| Crystal | System | Functional | Remark | Result |
|---|---|---|---|---|
| missing oxygen atom in amorphous In-Ga-Zn oxide with In, Ga and Zn in the atomic ratio 3:2:1 | independent structural model 6 with 174 atoms | r2SCAN + transition-state theory | a learned potential made the glass; not checked against measurements | Ea from an Arrhenius fit of the defect diffusivity over 100–400 °C, charge state +2 1.23 eV; log10 of the pre-exponential factor of the diffusion coefficient in cm²/s, q = +2, from 100 to 400 °C -0.3 |
| an O vacancy in amorphous In-Ga-Zn oxide (In:Ga:Zn = 1:1:2) | 162-atom sample no. 7 | DD-PBE0 + transition-state theory with r2SCAN prefactors | a learned potential made the glass; not checked against measurements; corrected for the glass's own relaxation | Ea from an Arrhenius fit of the defect diffusivity over 100–400 °C, charge state +2 1.47 eV; log10 of the pre-exponential factor of the diffusion coefficient in cm²/s, q = +2, from 100 to 400 °C -1.2 |
| interstitial H in amorphous InGaZnO4 of low density (5.24 g/cm³) | 168-atom sample no. 4 | HSE06 (relaxed in HSE06) + transition-state theory with r2SCAN prefactors | a learned potential made the glass; the activation energy is too high, to judge by measurements | Ea from an Arrhenius fit of the defect diffusivity over 100–400 °C, charge state +1 1.23 eV; log10 of the pre-exponential factor of the diffusion coefficient in cm²/s, q = +1, from 100 to 400 °C -2.5 |
| missing oxygen atom in amorphous In-Ga-Zn oxide with In, Ga and Zn in the atomic ratio 1:3:2 | independent structural model 7 with 168 atoms | HISS + transition-state theory with r2SCAN prefactors | a learned potential made the glass; not checked against measurements | Ea from an Arrhenius fit of the defect diffusivity over 100–400 °C, charge state +2 1.46 eV; log10 of the pre-exponential factor of the diffusion coefficient in cm²/s, q = +2, from 100 to 400 °C -1.1 |
| hydrogen interstitial (H_i) in amorphous In-Zn oxide with In:Zn = 5:1 | independent structural model 2 with 174 atoms | r2SCAN + transition-state theory | a learned potential made the glass; the activation energy is too high, to judge by measurements | Ea from an Arrhenius fit of the defect diffusivity over 100–400 °C, charge state +1 0.94 eV; log10 of the pre-exponential factor of the diffusion coefficient in cm²/s, q = +1, from 100 to 400 °C -1.9 |
| missing oxygen atom in amorphous In-Ga-Zn oxide with In, Ga and Zn in the atomic ratio 2:1:2 | independent structural model 2 with 161 atoms | HSE06 + transition-state theory with r2SCAN prefactors | a learned potential made the glass; not checked against measurements | Ea from an Arrhenius fit of the defect diffusivity over 100–400 °C, charge state +2 1.38 eV; log10 of the pre-exponential factor of the diffusion coefficient in cm²/s, q = +2, from 100 to 400 °C -1.2 |
| oxygen vacancy (V_O) in amorphous indium zinc oxide with In:Zn = 2:1 | independent structural model 5 with 168 atoms | r2SCAN + transition-state theory | a learned potential made the glass; not checked against measurements; corrected for the glass's own relaxation | Ea from an Arrhenius fit of the defect diffusivity over 100–400 °C, charge state +2 0.92 eV; log10 of the pre-exponential factor of the diffusion coefficient in cm²/s, q = +2, from 100 to 400 °C -0.9 |
| interstitial H in amorphous In-Ga-Zn-O with an In:Ga:Zn atomic ratio of 2:1:1 | independent structural model 1 with 171 atoms | r2SCAN + transition-state theory | a learned potential made the glass; the activation energy is too high, to judge by measurements | Ea from an Arrhenius fit of the defect diffusivity over 100–400 °C, charge state +1 1.03 eV; log10 of the pre-exponential factor of the diffusion coefficient in cm²/s, q = +1, from 100 to 400 °C -1.3 |
| interstitial H in amorphous In-Zn oxide (In:Zn = 1:1) | 162-atom sample no. 7 | HSE06 + transition-state theory with r2SCAN prefactors | a learned potential made the glass; the activation energy is too high, to judge by measurements | Ea from an Arrhenius fit of the defect diffusivity over 100–400 °C, charge state +1 1.14 eV; log10 of the pre-exponential factor of the diffusion coefficient in cm²/s, q = +1, from 100 to 400 °C -1.5 |
| interstitial H in amorphous In-Ga-Zn-O with an In:Ga:Zn atomic ratio of 4:1:1 | independent structural model 1 with 174 atoms | HSE06 + transition-state theory with r2SCAN prefactors | a learned potential made the glass; the activation energy is too high, to judge by measurements | Ea from an Arrhenius fit of the defect diffusivity over 100–400 °C, charge state +1 1.56 eV; log10 of the pre-exponential factor of the diffusion coefficient in cm²/s, q = +1, from 100 to 400 °C -1.1 |
| oxygen vacancy (V_O) in amorphous indium zinc oxide with In:Zn = 1:5 | independent structural model 1 with 150 atoms | HISS + transition-state theory with r2SCAN prefactors | a learned potential made the glass; not checked against measurements; the highest saddle's energy is only estimated; corrected for the glass's own relaxation | Ea from an Arrhenius fit of the defect diffusivity over 100–400 °C, charge state +2 1.38 eV; log10 of the pre-exponential factor of the diffusion coefficient in cm²/s, q = +2, from 100 to 400 °C -0.9 |
| interstitial H in amorphous In-Ga-Zn oxide (In:Ga:Zn = 2:1:3) | 162-atom sample no. 6 | HSE06 (relaxed in HSE06) + transition-state theory with r2SCAN prefactors | a learned potential made the glass; the activation energy is too high, to judge by measurements | Ea from an Arrhenius fit of the defect diffusivity over 100–400 °C, charge state +1 1.42 eV; log10 of the pre-exponential factor of the diffusion coefficient in cm²/s, q = +1, from 100 to 400 °C -1.0 |
| oxygen vacancy (V_O) in amorphous indium gallium oxide with In:Ga = 1:2 | independent structural model 8 with 180 atoms | HSE06 + transition-state theory with r2SCAN prefactors | a learned potential made the glass; not checked against measurements; corrected for the glass's own relaxation; a lower path may be missing | Ea from an Arrhenius fit of the defect diffusivity over 100–400 °C, charge state +2 2.08 eV; log10 of the pre-exponential factor of the diffusion coefficient in cm²/s, q = +2, from 100 to 400 °C 0.1 |
| missing oxygen atom in amorphous In-Ga-Zn oxide with In, Ga and Zn in the atomic ratio 3:1:1 | independent structural model 1 with 168 atoms | DD-PBE0 + transition-state theory with r2SCAN prefactors | a learned potential made the glass; not checked against measurements | Ea from an Arrhenius fit of the defect diffusivity over 100–400 °C, charge state +2 1.52 eV; log10 of the pre-exponential factor of the diffusion coefficient in cm²/s, q = +2, from 100 to 400 °C 0.0 |
| interstitial H in amorphous In-Ga-Zn-O with an In:Ga:Zn atomic ratio of 1:3:6 | independent structural model 5 with 154 atoms | DD-PBE0 + transition-state theory with r2SCAN prefactors | a learned potential made the glass; the activation energy is too high, to judge by measurements; the highest saddle's energy is only estimated | Ea from an Arrhenius fit of the defect diffusivity over 100–400 °C, charge state +1 1.21 eV; log10 of the pre-exponential factor of the diffusion coefficient in cm²/s, q = +1, from 100 to 400 °C -2.0 |
| an O vacancy in amorphous Ga-Zn oxide (Ga:Zn = 5:1) | 174-atom sample no. 2 | HISS + transition-state theory with r2SCAN prefactors | a learned potential made the glass; not checked against measurements | Ea from an Arrhenius fit of the defect diffusivity over 100–400 °C, charge state +2 2.06 eV; log10 of the pre-exponential factor of the diffusion coefficient in cm²/s, q = +2, from 100 to 400 °C -0.1 |
| an O vacancy in amorphous Ga-Zn oxide (Ga:Zn = 1:2) | 156-atom sample no. 1 | HSE06 + transition-state theory with r2SCAN prefactors | a learned potential made the glass; not checked against measurements | Ea from an Arrhenius fit of the defect diffusivity over 100–400 °C, charge state +2 1.44 eV; log10 of the pre-exponential factor of the diffusion coefficient in cm²/s, q = +2, from 100 to 400 °C -1.4 |
| hydrogen interstitial (H_i) in amorphous In-Zn oxide with In:Zn = 1:2 | independent structural model 2 with 156 atoms | HSE06 (relaxed in HSE06) + transition-state theory with r2SCAN prefactors | a learned potential made the glass; the activation energy is too high, to judge by measurements; corrected for the glass's own relaxation | Ea from an Arrhenius fit of the defect diffusivity over 100–400 °C, charge state +1 1.31 eV; log10 of the pre-exponential factor of the diffusion coefficient in cm²/s, q = +1, from 100 to 400 °C -1.5 |
| missing oxygen atom in amorphous In-Ga-Zn oxide with In, Ga and Zn in the atomic ratio 1:4:1 | independent structural model 5 with 174 atoms | HSE06 (relaxed in HSE06) + transition-state theory with r2SCAN prefactors | a learned potential made the glass; not checked against measurements | Ea from an Arrhenius fit of the defect diffusivity over 100–400 °C, charge state +2 1.44 eV; log10 of the pre-exponential factor of the diffusion coefficient in cm²/s, q = +2, from 100 to 400 °C -1.1 |